First-principles data

monoclinic HfO2 (space group P21/c), interstitial N next to interstitial N / HSE06 / total magnetisation (charge state +4) 0 Bohr magnetons / total magnetisation (charge state +2) 0 Bohr magnetons / total magnetisation (charge state 0) 0 Bohr magnetons / total magnetisation (charge state -1) 1 Bohr magnetons / total magnetisation (charge state -2) 0 Bohr magnetons